rhombohedral trinickel carbide
functional: DFT-r2SCAN
plasma frequency: 3.66 eV
rms Fermi velocity: 2.71 ×10⁵ m/s
resistivity times mean free path: 11.1 ×10⁻¹⁶ Ω m²
lowest plasma frequency: 3.30 eV
highest plasma frequency: 4.30 eV
resistivity times mean free path along best axis: 9.29 ×10⁻¹⁶ Ω m²